First-principles data

GAM gives Sr4BiTe2Br [I4/mmm] a lowest Γ-point phonon frequency excluding acoustic modes (imaginary reported as negative) of 44.02 cm-1.